Relaxed structures from a DFT study of As substituting for Si at the coincidence interface of Pnma NiSi(010) with two sheets of graphene

They can include metastable forms and reference structures, such as a clean host or a free molecule. Learned potentials proposed many of the starting structures, and made any amorphous part.

A periodic cell (AsNi48Si47), relaxed in r2SCAN+rVV10:
96
Lattice="10.1996 0 0 0 10.0119 0 0 0 11.1134" pbc="T T T"
As 0.933 0.835 0.46
Si 6.004 0.835 0.461
Si 0.905 4.182 0.463
Si 6.009 4.174 0.465
Si 0.905 7.5 0.462
Si 6.009 7.507 0.466
Ni 2.509 5.841 1.048
Ni 7.609 5.841 1.047
Ni 2.528 2.537 1.062
Ni 7.606 2.498 1.051
Ni 2.528 9.146 1.061
Ni 7.606 9.184 1.051
Ni 5.063 2.502 1.732
Ni 10.145 2.52 1.745
Ni 5.061 5.84 1.733
Ni 10.154 5.84 1.734
Ni 5.063 9.178 1.733
Ni 10.145 9.159 1.745
Si 3.471 0.835 2.326
Si 8.542 0.835 2.338
Si 3.464 4.184 2.324
Si 8.559 4.171 2.313
Si 3.464 7.498 2.324
Si 8.559 7.51 2.313
Si 1.635 5.84 3.244
Si 6.742 5.84 3.242
Si 1.639 2.507 3.258
Si 6.737 2.506 3.25
Si 1.639 9.174 3.258
Si 6.737 9.175 3.251
Ni 0.036 0.835 3.832
Ni 5.144 0.835 3.832
Ni 0.039 4.173 3.826
Ni 5.144 4.176 3.826
Ni 0.038 7.509 3.826
Ni 5.144 7.506 3.826
Ni 2.593 0.834 4.515
Ni 7.686 0.834 4.52
Ni 2.592 4.174 4.513
Ni 7.692 4.173 4.51
Ni 2.592 7.506 4.513
Ni 7.692 7.507 4.51
Si 4.193 2.506 5.091
Si 9.287 2.504 5.095
Si 4.189 5.841 5.094
Si 9.29 5.84 5.092
Si 4.193 9.175 5.09
Si 9.287 9.177 5.094
Si 0.909 0.835 6.022
Si 6.006 0.835 6.028
Si 0.908 4.173 6.02
Si 6.011 4.174 6.02
Si 0.908 7.508 6.02
Si 6.011 7.507 6.02
Ni 2.51 2.509 6.595
Ni 7.606 2.504 6.605
Ni 2.507 5.841 6.604
Ni 7.608 5.841 6.599
Ni 2.51 9.173 6.595
Ni 7.606 9.178 6.605
Ni 5.06 2.508 7.288
Ni 10.155 2.504 7.285
Ni 5.054 5.84 7.285
Ni 10.16 5.84 7.287
Ni 5.061 9.173 7.287
Ni 10.155 9.176 7.285
Si 3.471 0.835 7.848
Si 8.553 0.835 7.865
Si 3.458 4.175 7.87
Si 8.56 4.174 7.867
Si 3.459 7.507 7.869
Si 8.559 7.508 7.867
Si 1.648 2.509 8.774
Si 6.738 2.51 8.802
Si 1.637 5.841 8.803
Si 6.733 5.84 8.784
Si 1.647 9.172 8.773
Si 6.738 9.171 8.802
Ni 0.025 0.836 9.364
Ni 5.145 0.835 9.379
Ni 0.042 4.165 9.38
Ni 5.139 4.178 9.38
Ni 0.042 7.518 9.38
Ni 5.139 7.504 9.38
Ni 2.615 0.834 10.026
Ni 7.69 0.834 10.066
Ni 2.59 4.168 10.066
Ni 7.682 4.191 10.063
Ni 2.591 7.513 10.066
Ni 7.682 7.489 10.063
Si 4.2 2.511 10.646
Si 9.247 2.528 10.625
Si 4.186 5.84 10.649
Si 9.295 5.841 10.648
Si 4.2 9.17 10.646
Si 9.247 9.154 10.625

A periodic cell (AsC84Ni65Si64), relaxed in r2SCAN+rVV10 with the first 58 atoms held:
214
Lattice="5.0979 5.5565 0 -10.1958 11.1131 0 0.3987 -1.5391 21.9629" pbc="T T T"
C 0.135 -0.316 16.065
C -0.919 0.656 16.063
C 1.834 1.535 16.065
C -0.594 2.065 16.065
C 0.781 2.507 16.068
C -3.021 2.595 16.069
C -1.647 3.036 16.068
C 3.533 3.387 16.069
C 1.106 3.917 16.067
C -1.322 4.446 16.077
C 2.48 4.359 16.07
C 0.053 4.889 16.073
C -3.749 4.976 16.093
C -2.375 5.417 16.093
C 2.805 5.77 16.07
C -4.802 5.947 16.101
C 0.378 6.3 16.075
C 1.752 6.742 16.068
C -2.049 6.828 16.102
C -0.675 7.27 16.094
C -4.477 7.357 16.11
C -3.103 7.799 16.105
C -6.905 7.886 16.104
C -5.531 8.328 16.111
C -0.35 8.68 16.095
C -7.959 8.858 16.09
C 1.024 9.122 16.084
C -2.778 9.209 16.11
C -5.206 9.739 16.106
C -1.403 9.651 16.106
C -3.831 10.181 16.111
C -7.634 10.268 16.077
C -6.26 10.71 16.086
C -1.078 11.061 16.106
C -8.687 11.239 16.065
C -3.506 11.59 16.111
C -2.132 12.033 16.112
C -5.935 12.12 16.08
C -4.56 12.562 16.097
C -6.988 13.09 16.068
C -4.235 13.972 16.084
C -5.289 14.943 16.072
Si -0.189 -0.457 19.531
Si -2.741 3.088 19.543
Si 2.358 3.109 19.535
Si -5.304 5.098 19.546
Si -0.199 5.089 19.543
Si -2.754 8.647 19.548
Si -7.851 8.66 19.534
Si -5.306 10.656 19.54
Ni 0.627 1.664 19.604
Ni -1.927 6.532 19.612
Ni 3.173 6.527 19.611
Ni -4.482 7.213 19.619
Ni 0.625 7.204 19.621
Ni -7.029 12.102 19.615
Ni -1.935 12.096 19.614
Ni -4.481 12.772 19.607
Si -3.163 4.694 0.846
Si -5.727 6.565 0.836
Si -8.279 10.278 0.849
Si -3.179 10.253 0.836
Si -5.73 12.136 0.838
Si -0.615 1.011 0.854
Ni -2.297 2.509 0.88
Ni 0.253 3.208 0.886
Si 1.934 4.721 0.859
Si -0.613 6.554 0.852
Ni -7.41 8.077 0.879
Ni -2.301 8.06 0.868
Ni 0.254 8.747 0.878
Ni -4.859 8.756 0.872
Ni -7.406 13.64 0.886
Ni -4.857 14.326 0.874
Si 1.194 1.943 2.545
Si -1.343 3.781 2.536
Ni -4.766 5.283 2.507
Ni 0.341 5.292 2.539
Ni -2.212 5.963 2.519
Ni 2.897 5.983 2.547
Si -3.909 7.458 2.497
Si 1.21 7.475 2.531
Si -1.356 9.342 2.507
Si -6.467 9.372 2.51
Ni -9.864 10.871 2.538
Ni -4.777 10.866 2.51
Ni -2.23 11.531 2.499
Ni -7.32 11.551 2.524
Si -3.918 13.049 2.519
Si -6.451 14.919 2.533
Ni -7.417 8.086 4.143
Ni -2.322 8.052 4.144
Ni -4.868 8.746 4.14
Si -3.187 10.236 4.138
Si -0.61 1.01 4.234
Ni -2.29 2.517 4.209
Ni 0.254 3.208 4.209
Si -3.166 4.69 4.178
Si 1.946 4.728 4.227
Si -5.736 6.561 4.152
Si -0.622 6.56 4.188
Ni 0.242 8.745 4.168
Si -8.28 10.294 4.204
Si -5.722 12.15 4.176
Ni -7.4 13.66 4.202
Ni -4.86 14.337 4.188
Ni -4.786 5.267 5.799
Ni 0.334 5.295 5.847
Ni -2.24 5.969 5.825
Si -3.943 7.462 5.823
Si -1.39 9.319 5.814
Si -6.429 9.374 5.79
Ni -4.766 10.868 5.814
Ni -2.255 11.515 5.759
Ni -7.298 11.577 5.843
Si 1.217 1.98 5.915
Si -1.354 3.788 5.906
Si 3.777 3.777 5.927
Ni 2.882 5.996 5.918
Si 1.219 7.512 5.863
Ni -9.864 10.886 5.906
Si -3.905 13.069 5.854
Si -5.873 6.471 7.407
Ni -2.383 8.049 7.444
Ni -7.392 8.127 7.384
Ni 0.212 8.792 7.44
Si -3.191 10.203 7.431
Si -0.629 6.607 7.455
Ni -4.882 8.682 7.524
Si -8.204 10.259 7.495
Si -5.681 12.133 7.516
Si -0.614 1.103 7.564
Ni 2.816 2.539 7.6
Ni -2.333 2.628 7.617
Ni 0.237 3.215 7.595
Si 1.911 4.701 7.567
Si -3.247 4.833 7.604
Ni -4.793 14.32 7.552
Ni 0.439 -0.21 8.976
Ni -5.071 5.184 9.029
Ni 0.345 5.378 9.039
Ni 2.868 6.07 9.022
Si -1.415 4.039 9.134
Ni -2.132 6.218 9.135
Ni -4.609 10.889 9.081
Ni -7.256 11.483 9.086
Si 3.758 4.039 9.154
Si -4.065 7.268 9.159
Si 1.098 7.496 9.2
Si -6.406 9.447 9.211
Si -3.493 12.962 9.263
Si -1.13 8.52 9.402
As 1.239 1.924 9.478
Ni -6.332 7.259 9.524
Si -2.247 10.743 9.605
Ni -5.634 13.175 9.604
C 0.174 -0.365 12.697
C 0.498 1.044 12.708
C 1.873 1.486 12.713
C -1.929 1.574 12.697
C -0.554 2.016 12.703
C 2.197 2.897 12.706
C 3.57 3.341 12.694
C -0.23 3.425 12.707
C 1.144 3.868 12.704
C -2.658 3.955 12.721
C -1.283 4.397 12.717
C 3.896 4.75 12.694
C -3.71 4.926 12.739
C 1.468 5.278 12.699
C 2.844 5.721 12.693
C -0.958 5.807 12.727
C 0.416 6.249 12.716
C -2.011 6.777 12.745
C 0.74 7.659 12.726
C 2.116 8.102 12.713
C -6.54 9.248 12.741
C -5.166 9.689 12.748
C -8.969 9.776 12.706
C -7.594 10.218 12.719
C -4.841 11.099 12.738
C -7.271 11.628 12.71
C -5.895 12.069 12.707
C -3.143 12.951 12.747
C -5.57 13.481 12.689
C -4.194 13.924 12.713
C -3.385 6.336 12.751
C -5.812 6.865 12.767
C -4.437 7.307 12.764
C -6.865 7.838 12.754
C -1.687 8.188 12.76
C -0.311 8.63 12.751
C -4.113 8.717 12.762
C -2.739 9.159 12.772
C 0.013 10.041 12.754
C -2.414 10.57 12.773
C -1.038 11.012 12.774
C -3.468 11.543 12.761
Si -0.927 2.232 21.148
Si -3.485 5.944 21.144
Si -6.044 7.802 21.149
Si -0.934 7.794 21.148
Si -3.491 11.513 21.147
Si -6.034 13.361 21.15
Si 1.61 0.406 21.152
Ni -4.371 3.762 21.155
Ni 0.731 3.763 21.158
Ni -1.82 4.418 21.16
Ni 3.285 4.428 21.158
Si 1.618 5.943 21.151
Ni -9.471 9.332 21.155
Ni -4.381 9.328 21.154
Ni -6.927 9.989 21.154
Ni -1.83 9.981 21.158

A periodic cell (AsC84Ni65Si64), relaxed in r2SCAN+rVV10 with the first 58 atoms held:
214
Lattice="5.0979 5.5565 0 -10.1958 11.1131 0 0.3987 -1.5391 21.9629" pbc="T T T"
C 0.135 -0.316 16.065
C -0.919 0.656 16.063
C 1.834 1.535 16.065
C -0.594 2.065 16.065
C 0.781 2.507 16.068
C -3.021 2.595 16.069
C -1.647 3.036 16.068
C 3.533 3.387 16.069
C 1.106 3.917 16.067
C -1.322 4.446 16.077
C 2.48 4.359 16.07
C 0.053 4.889 16.073
C -3.749 4.976 16.093
C -2.375 5.417 16.093
C 2.805 5.77 16.07
C -4.802 5.947 16.101
C 0.378 6.3 16.075
C 1.752 6.742 16.068
C -2.049 6.828 16.102
C -0.675 7.27 16.094
C -4.477 7.357 16.11
C -3.103 7.799 16.105
C -6.905 7.886 16.104
C -5.531 8.328 16.111
C -0.35 8.68 16.095
C -7.959 8.858 16.09
C 1.024 9.122 16.084
C -2.778 9.209 16.11
C -5.206 9.739 16.106
C -1.403 9.651 16.106
C -3.831 10.181 16.111
C -7.634 10.268 16.077
C -6.26 10.71 16.086
C -1.078 11.061 16.106
C -8.687 11.239 16.065
C -3.506 11.59 16.111
C -2.132 12.033 16.112
C -5.935 12.12 16.08
C -4.56 12.562 16.097
C -6.988 13.09 16.068
C -4.235 13.972 16.084
C -5.289 14.943 16.072
Si -0.189 -0.457 19.531
Si -2.741 3.088 19.543
Si 2.358 3.109 19.535
Si -5.304 5.098 19.546
Si -0.199 5.089 19.543
Si -2.754 8.647 19.548
Si -7.851 8.66 19.534
Si -5.306 10.656 19.54
Ni 0.627 1.664 19.604
Ni -1.927 6.532 19.612
Ni 3.173 6.527 19.611
Ni -4.482 7.213 19.619
Ni 0.625 7.204 19.621
Ni -7.029 12.102 19.615
Ni -1.935 12.096 19.614
Ni -4.481 12.772 19.607
Si -3.168 4.693 0.841
Si -5.725 6.562 0.838
Si -0.615 6.554 0.848
Si -3.176 10.252 0.836
Si -5.73 12.132 0.839
Si -0.614 1.01 0.855
Ni -2.299 2.507 0.881
Ni 0.252 3.205 0.884
Si 1.931 4.714 0.854
Ni -7.407 8.074 0.876
Ni -2.302 8.06 0.869
Ni 0.249 8.746 0.873
Ni -4.857 8.754 0.87
Si -8.276 10.276 0.85
Ni -7.405 13.635 0.882
Ni -4.855 14.323 0.877
Si 1.197 1.939 2.542
Si -1.345 3.785 2.529
Ni -4.766 5.282 2.509
Ni 0.338 5.291 2.535
Ni -2.215 5.964 2.51
Ni 2.889 5.977 2.538
Si -3.908 7.459 2.501
Si 1.198 7.472 2.526
Si -1.352 9.334 2.515
Si -6.461 9.365 2.51
Ni -9.864 10.866 2.537
Ni -4.772 10.86 2.505
Ni -7.318 11.547 2.529
Ni -2.225 11.526 2.505
Si -3.91 13.04 2.513
Si -6.457 14.912 2.532
Ni -7.41 8.084 4.146
Ni -4.864 8.742 4.148
Si -3.186 10.233 4.144
Si -0.615 1.012 4.217
Ni -2.3 2.51 4.18
Ni 0.248 3.201 4.205
Si -3.167 4.693 4.178
Si 1.937 4.719 4.216
Si -5.729 6.554 4.16
Si -0.63 6.552 4.191
Ni -2.321 8.046 4.155
Ni 0.244 8.741 4.177
Si -8.273 10.288 4.202
Si -5.716 12.145 4.174
Ni -7.403 13.653 4.212
Ni -4.854 14.331 4.167
Ni -4.779 5.263 5.816
Ni 0.325 5.277 5.837
Ni -2.24 5.949 5.846
Si -3.94 7.456 5.834
Si -1.385 9.324 5.818
Si -6.428 9.38 5.795
Ni -4.763 10.87 5.823
Ni -2.256 11.52 5.759
Si -3.903 13.076 5.848
Si 1.201 1.964 5.916
Si -1.377 3.766 5.891
Si 3.79 3.782 5.897
Ni 2.882 5.989 5.891
Si 1.227 7.505 5.863
Ni -9.862 10.88 5.88
Ni -7.297 11.575 5.851
Si -5.879 6.473 7.404
Si -0.634 6.585 7.444
Ni -2.374 8.049 7.442
Ni -7.392 8.139 7.383
Ni 0.217 8.775 7.448
Si -3.18 10.203 7.439
Si 1.897 4.683 7.532
Ni -4.879 8.689 7.535
Si -8.222 10.274 7.515
Si -5.655 12.134 7.521
Ni -4.797 14.328 7.534
Si -0.657 1.038 7.574
Ni 2.841 2.533 7.569
Ni -2.349 2.594 7.606
Ni 0.221 3.181 7.586
Si -3.187 4.773 7.63
Ni -5.032 5.192 9.004
Ni 0.329 5.324 9.018
Ni 2.805 6.037 9.034
Ni 0.414 -0.257 9.05
Si 1.229 1.827 9.146
Ni -2.11 6.181 9.122
Si -4.021 7.263 9.129
Ni -4.59 10.909 9.098
Ni -7.235 11.511 9.085
Si 3.691 4.02 9.168
Si 1.041 7.446 9.213
Si -6.4 9.467 9.211
Si -3.462 12.989 9.275
As -1.412 3.895 9.427
Si -1.137 8.536 9.399
Ni -6.291 7.279 9.508
Si -2.213 10.764 9.59
Ni -5.601 13.201 9.599
C 0.165 -0.315 12.685
C 0.489 1.095 12.691
C 1.864 1.537 12.691
C -1.939 1.625 12.703
C -0.564 2.067 12.701
C 2.187 2.948 12.688
C 3.562 3.391 12.683
C -0.24 3.477 12.716
C 1.135 3.919 12.7
C -2.667 4.006 12.743
C -1.292 4.448 12.74
C 3.887 4.8 12.687
C 1.459 5.329 12.704
C 2.834 5.772 12.692
C -0.968 5.857 12.743
C 0.407 6.3 12.729
C 0.732 7.71 12.741
C 2.107 8.153 12.728
C -6.55 9.298 12.738
C -5.175 9.74 12.747
C -8.978 9.827 12.696
C -7.603 10.269 12.709
C -4.851 11.149 12.735
C -7.28 11.678 12.695
C -5.904 12.12 12.698
C -3.152 13.002 12.746
C -5.579 13.531 12.681
C -4.203 13.974 12.708
C -3.719 4.977 12.756
C -3.395 6.386 12.765
C -2.02 6.828 12.76
C -5.821 6.916 12.77
C -4.447 7.358 12.77
C -6.874 7.888 12.755
C -1.696 8.238 12.771
C -0.321 8.681 12.764
C -4.123 8.768 12.767
C -2.749 9.209 12.779
C 0.004 10.091 12.766
C -2.424 10.62 12.776
C -1.048 11.063 12.78
C -3.477 11.593 12.761
Si 1.61 0.404 21.15
Si -0.928 2.23 21.149
Si -3.484 5.943 21.143
Si 1.618 5.941 21.149
Si -6.043 7.803 21.148
Si -0.936 7.794 21.147
Si -3.49 11.512 21.146
Ni -4.372 3.761 21.152
Ni 0.73 3.761 21.155
Ni -1.82 4.417 21.159
Ni 3.285 4.426 21.161
Ni -9.471 9.33 21.157
Ni -4.381 9.327 21.154
Ni -6.926 9.987 21.154
Ni -1.828 9.981 21.156
Si -6.033 13.358 21.151

A periodic cell (AsC84Ni65Si64), relaxed in r2SCAN+rVV10 with the first 58 atoms held:
214
Lattice="5.0979 5.5565 0 -10.1958 11.1131 0 0.3987 -1.5391 21.9629" pbc="T T T"
C 0.135 -0.316 16.065
C -0.919 0.656 16.063
C 1.834 1.535 16.065
C -0.594 2.065 16.065
C 0.781 2.507 16.068
C -3.021 2.595 16.069
C -1.647 3.036 16.068
C 3.533 3.387 16.069
C 1.106 3.917 16.067
C -1.322 4.446 16.077
C 2.48 4.359 16.07
C 0.053 4.889 16.073
C -3.749 4.976 16.093
C -2.375 5.417 16.093
C 2.805 5.77 16.07
C -4.802 5.947 16.101
C 0.378 6.3 16.075
C 1.752 6.742 16.068
C -2.049 6.828 16.102
C -0.675 7.27 16.094
C -4.477 7.357 16.11
C -3.103 7.799 16.105
C -6.905 7.886 16.104
C -5.531 8.328 16.111
C -0.35 8.68 16.095
C -7.959 8.858 16.09
C 1.024 9.122 16.084
C -2.778 9.209 16.11
C -5.206 9.739 16.106
C -1.403 9.651 16.106
C -3.831 10.181 16.111
C -7.634 10.268 16.077
C -6.26 10.71 16.086
C -1.078 11.061 16.106
C -8.687 11.239 16.065
C -3.506 11.59 16.111
C -2.132 12.033 16.112
C -5.935 12.12 16.08
C -4.56 12.562 16.097
C -6.988 13.09 16.068
C -4.235 13.972 16.084
C -5.289 14.943 16.072
Si -0.189 -0.457 19.531
Si -2.741 3.088 19.543
Si 2.358 3.109 19.535
Si -5.304 5.098 19.546
Si -0.199 5.089 19.543
Si -2.754 8.647 19.548
Si -7.851 8.66 19.534
Si -5.306 10.656 19.54
Ni 0.627 1.664 19.604
Ni -1.927 6.532 19.612
Ni 3.173 6.527 19.611
Ni -4.482 7.213 19.619
Ni 0.625 7.204 19.621
Ni -7.029 12.102 19.615
Ni -1.935 12.096 19.614
Ni -4.481 12.772 19.607
Si -3.16 4.698 0.848
Si -5.727 6.566 0.834
Si -0.618 6.552 0.849
Si -3.175 10.252 0.835
Si -5.731 12.137 0.837
Si -0.612 1.014 0.855
Ni -2.297 2.51 0.879
Ni 0.252 3.207 0.885
Si 1.931 4.719 0.856
Ni -7.408 8.077 0.874
Ni -2.302 8.059 0.867
Ni 0.253 8.748 0.871
Ni -4.857 8.755 0.869
Si -8.278 10.279 0.85
Ni -7.406 13.64 0.886
Ni -4.856 14.327 0.875
Si 1.195 1.949 2.549
Si -1.342 3.781 2.537
Ni -4.771 5.282 2.499
Ni 0.339 5.291 2.538
Ni -2.211 5.964 2.529
Ni 2.893 5.983 2.539
Si -3.903 7.459 2.5
Si 1.203 7.472 2.521
Si -1.361 9.335 2.509
Si -6.464 9.368 2.506
Ni -9.862 10.873 2.539
Ni -4.772 10.862 2.5
Ni -2.227 11.527 2.501
Ni -7.318 11.551 2.526
Si -3.912 13.042 2.51
Si -6.453 14.919 2.531
Ni -7.413 8.083 4.143
Ni -4.868 8.744 4.136
Si -3.189 10.235 4.143
Si -0.612 1.02 4.219
Ni -2.299 2.516 4.196
Ni 0.252 3.211 4.226
Si -3.175 4.688 4.174
Si 1.939 4.727 4.218
Si -5.735 6.553 4.154
Si -0.619 6.558 4.196
Ni -2.319 8.053 4.165
Ni 0.238 8.745 4.154
Si -8.269 10.287 4.198
Si -5.711 12.145 4.172
Ni -7.395 13.657 4.205
Ni -4.851 14.333 4.169
Ni -4.781 5.26 5.814
Ni -2.252 5.961 5.825
Si -3.967 7.458 5.817
Si -1.364 9.317 5.824
Si -6.426 9.377 5.791
Ni -4.761 10.866 5.824
Ni -2.254 11.51 5.766
Ni -7.29 11.573 5.84
Si -3.9 13.07 5.848
Si 1.221 1.968 5.913
Si -1.373 3.788 5.899
Si 3.792 3.794 5.892
Ni 0.329 5.295 5.86
Ni 2.881 6.007 5.884
Si 1.209 7.526 5.866
Ni -9.856 10.887 5.878
Si -5.882 6.479 7.407
Si -0.625 6.615 7.448
Ni -2.391 8.032 7.398
Ni -7.394 8.143 7.381
Si -3.18 10.191 7.448
Si 1.932 4.701 7.527
Ni -4.884 8.68 7.541
Ni 0.217 8.77 7.506
Si -8.218 10.279 7.508
Si -5.662 12.136 7.514
Ni -4.794 14.327 7.533
Si -0.642 1.063 7.558
Ni 2.845 2.542 7.562
Ni -2.333 2.619 7.598
Ni 0.251 3.21 7.595
Si -3.248 4.827 7.626
Ni 0.417 -0.236 9.035
Ni -5.111 5.183 9.033
Ni 0.369 5.382 8.998
Ni 2.86 6.035 9.032
Si -1.374 4.027 9.127
Ni -2.111 6.216 9.129
Ni -4.606 10.905 9.087
Ni -7.245 11.512 9.084
Si 1.235 1.847 9.167
Si 3.716 4.018 9.17
Si -4.057 7.244 9.154
Si -6.411 9.47 9.214
Si -1.255 8.559 9.346
Si -3.489 13.004 9.261
Ni -6.325 7.282 9.517
As 1.135 7.539 9.471
Si -2.281 10.799 9.631
Ni -5.622 13.192 9.602
C 0.169 -0.346 12.687
C 0.493 1.063 12.69
C 1.868 1.506 12.691
C -1.935 1.593 12.709
C -0.56 2.035 12.698
C 2.192 2.916 12.689
C -0.235 3.445 12.707
C 3.566 3.36 12.685
C 1.139 3.887 12.697
C -2.663 3.973 12.741
C -1.288 4.416 12.73
C 3.891 4.768 12.689
C 1.463 5.297 12.707
C 2.838 5.74 12.697
C -0.964 5.825 12.743
C 0.411 6.268 12.737
C 2.111 8.121 12.739
C -6.546 9.267 12.741
C -8.974 9.795 12.699
C -7.599 10.238 12.712
C -4.847 11.118 12.739
C -7.276 11.647 12.698
C -5.9 12.088 12.702
C -5.575 13.5 12.685
C -4.199 13.943 12.712
C -3.715 4.945 12.755
C -3.391 6.354 12.764
C -2.016 6.796 12.761
C -5.817 6.884 12.773
C -4.442 7.326 12.771
C 0.735 7.678 12.756
C -6.87 7.856 12.757
C -1.692 8.206 12.775
C -0.316 8.649 12.771
C -4.118 8.736 12.768
C -2.744 9.177 12.781
C -5.171 9.708 12.75
C 0.008 10.059 12.769
C -2.42 10.589 12.78
C -1.043 11.031 12.783
C -3.473 11.562 12.766
C -3.148 12.97 12.75
Si -0.927 2.232 21.148
Si -3.484 5.942 21.143
Si 1.619 5.941 21.149
Si -6.043 7.804 21.146
Si -0.935 7.794 21.146
Si -3.491 11.513 21.146
Si 1.61 0.407 21.151
Ni -4.37 3.761 21.156
Ni 0.731 3.762 21.156
Ni -1.82 4.417 21.156
Ni 3.285 4.427 21.16
Ni -9.471 9.332 21.156
Ni -4.381 9.328 21.156
Ni -6.927 9.989 21.155
Ni -1.829 9.982 21.155
Si -6.034 13.36 21.15

A periodic cell (AsC84Ni65Si64), relaxed in r2SCAN+rVV10 with the first 58 atoms held:
214
Lattice="5.0979 5.5565 0 -10.1958 11.1131 0 0.3987 -1.5391 21.9629" pbc="T T T"
C 0.135 -0.316 16.065
C -0.919 0.656 16.063
C 1.834 1.535 16.065
C -0.594 2.065 16.065
C 0.781 2.507 16.068
C -3.021 2.595 16.069
C -1.647 3.036 16.068
C 3.533 3.387 16.069
C 1.106 3.917 16.067
C -1.322 4.446 16.077
C 2.48 4.359 16.07
C 0.053 4.889 16.073
C -3.749 4.976 16.093
C -2.375 5.417 16.093
C 2.805 5.77 16.07
C -4.802 5.947 16.101
C 0.378 6.3 16.075
C 1.752 6.742 16.068
C -2.049 6.828 16.102
C -0.675 7.27 16.094
C -4.477 7.357 16.11
C -3.103 7.799 16.105
C -6.905 7.886 16.104
C -5.531 8.328 16.111
C -0.35 8.68 16.095
C -7.959 8.858 16.09
C 1.024 9.122 16.084
C -2.778 9.209 16.11
C -5.206 9.739 16.106
C -1.403 9.651 16.106
C -3.831 10.181 16.111
C -7.634 10.268 16.077
C -6.26 10.71 16.086
C -1.078 11.061 16.106
C -8.687 11.239 16.065
C -3.506 11.59 16.111
C -2.132 12.033 16.112
C -5.935 12.12 16.08
C -4.56 12.562 16.097
C -6.988 13.09 16.068
C -4.235 13.972 16.084
C -5.289 14.943 16.072
Si -0.189 -0.457 19.531
Si -2.741 3.088 19.543
Si 2.358 3.109 19.535
Si -5.304 5.098 19.546
Si -0.199 5.089 19.543
Si -2.754 8.647 19.548
Si -7.851 8.66 19.534
Si -5.306 10.656 19.54
Ni 0.627 1.664 19.604
Ni -1.927 6.532 19.612
Ni 3.173 6.527 19.611
Ni -4.482 7.213 19.619
Ni 0.625 7.204 19.621
Ni -7.029 12.102 19.615
Ni -1.935 12.096 19.614
Ni -4.481 12.772 19.607
Si -3.17 4.694 0.844
Si -5.724 6.561 0.839
Si -8.272 10.274 0.845
Si -3.172 10.255 0.837
Si -5.725 12.133 0.835
Si -0.618 1.013 0.852
Ni -2.303 2.508 0.881
Ni 0.248 3.207 0.887
Si 1.925 4.717 0.854
Si -0.619 6.551 0.851
Ni -7.403 8.074 0.877
Ni -2.303 8.059 0.866
Ni 0.248 8.746 0.872
Ni -4.854 8.754 0.867
Ni -7.403 13.637 0.878
Ni -4.851 14.322 0.87
Si 1.196 1.937 2.534
Si -1.355 3.782 2.536
Ni -4.769 5.283 2.511
Ni 0.33 5.29 2.542
Ni -2.222 5.962 2.518
Ni 2.885 5.982 2.535
Si -3.91 7.461 2.502
Si 1.192 7.474 2.526
Si -1.359 9.335 2.511
Si -6.451 9.365 2.508
Ni -9.861 10.866 2.525
Ni -4.766 10.858 2.504
Ni -7.312 11.547 2.517
Ni -2.22 11.526 2.515
Si -3.905 13.041 2.51
Si -6.451 14.918 2.519
Ni -7.402 8.086 4.141
Si -0.619 1.014 4.202
Ni -2.312 2.513 4.195
Ni 0.246 3.199 4.2
Si -3.185 4.695 4.187
Si 1.94 4.711 4.203
Si -5.721 6.556 4.17
Si -0.641 6.558 4.189
Ni -2.328 8.052 4.16
Ni -4.857 8.739 4.162
Ni 0.226 8.743 4.169
Si -3.182 10.231 4.15
Si -8.263 10.284 4.186
Si -5.707 12.147 4.165
Ni -7.394 13.649 4.184
Ni -4.849 14.333 4.16
Ni -4.795 5.255 5.829
Ni 0.32 5.277 5.822
Si -6.422 9.389 5.789
Ni -9.856 10.87 5.848
Ni -4.759 10.878 5.825
Ni -2.253 11.52 5.756
Ni -7.285 11.573 5.834
Si -3.901 13.081 5.846
Si 1.225 1.946 5.872
Si -1.378 3.775 5.882
Si 3.785 3.782 5.879
Ni -2.25 5.957 5.856
Ni 2.875 5.99 5.869
Si -3.908 7.483 5.876
Si 1.183 7.487 5.854
Si -1.395 9.293 5.861
Si -5.863 6.526 7.378
Ni -7.396 8.166 7.372
Si -3.184 10.217 7.436
Si -0.626 1.03 7.53
Ni 0.249 3.179 7.508
Si 1.918 4.699 7.515
Si -0.644 6.526 7.488
Ni -4.882 8.722 7.549
Ni 0.191 8.723 7.482
Si -8.232 10.306 7.513
Si -5.668 12.153 7.515
Ni -4.796 14.348 7.524
Ni -2.344 2.549 7.564
Ni 2.832 2.547 7.556
Si -3.25 4.721 7.581
Ni -2.355 8.041 7.584
Ni -5.051 5.227 8.988
Ni 0.352 5.245 9.031
Ni 2.877 6.042 9.037
Ni 0.402 -0.224 9.059
Ni -2.175 5.986 9.083
Si -4.018 7.242 9.127
Ni -4.592 10.96 9.095
Ni -7.273 11.562 9.085
Si 1.18 1.89 9.168
Si -1.38 3.843 9.161
Si 3.692 4.016 9.173
Si 1.098 7.368 9.162
Si -6.411 9.535 9.212
Si -3.473 13.082 9.276
Ni -6.281 7.353 9.479
Si -2.246 10.905 9.545
As -0.998 8.636 9.627
Ni -5.609 13.214 9.596
C 0.194 -0.305 12.687
C 0.518 1.105 12.691
C 1.893 1.547 12.692
C -1.909 1.634 12.702
C -0.534 2.076 12.697
C -2.962 2.606 12.73
C 2.217 2.957 12.69
C 3.591 3.401 12.687
C -0.21 3.486 12.707
C 1.164 3.929 12.697
C -2.637 4.015 12.741
C -1.262 4.458 12.731
C 3.917 4.81 12.689
C 1.489 5.338 12.705
C 2.864 5.781 12.694
C -0.938 5.867 12.745
C 0.437 6.31 12.733
C -6.52 9.308 12.739
C -5.145 9.75 12.75
C -8.948 9.837 12.699
C -7.573 10.279 12.711
C -4.821 11.159 12.739
C -7.25 11.688 12.698
C -5.875 12.13 12.702
C -3.123 13.012 12.749
C -5.55 13.541 12.687
C -4.174 13.984 12.712
C -3.689 4.987 12.762
C -3.365 6.396 12.771
C -1.991 6.838 12.771
C -5.792 6.926 12.776
C -4.417 7.368 12.776
C 0.761 7.719 12.752
C -6.845 7.898 12.757
C -1.667 8.248 12.794
C -0.29 8.691 12.787
C -4.093 8.778 12.772
C -2.719 9.219 12.791
C 0.034 10.101 12.781
C -2.394 10.63 12.785
C -1.018 11.073 12.789
C -3.448 11.603 12.765
Si -0.929 2.229 21.149
Si -3.485 5.941 21.142
Si 1.617 5.94 21.149
Si -6.042 7.802 21.147
Si -0.935 7.794 21.145
Si -3.488 11.51 21.145
Si -6.034 13.361 21.148
Si 1.609 0.406 21.151
Ni -4.372 3.76 21.153
Ni 0.728 3.761 21.156
Ni -1.821 4.416 21.159
Ni 3.283 4.427 21.159
Ni -9.47 9.332 21.155
Ni -4.378 9.326 21.153
Ni -6.926 9.988 21.152
Ni -1.826 9.98 21.155
